| Crystal | Space group | Method | Crystallographic density Dx [g/cc] | Formation energy ΔEcp relative to the most competing phases [meV per atom] | Cohesive energy Ec [eV per atom] | DOS(EF) [per eV per atom] |
|---|---|---|---|---|---|---|
| Ga5Pb | Cmmm | r2SCAN | 7.45 | 190 | 2.65 | 0.39 |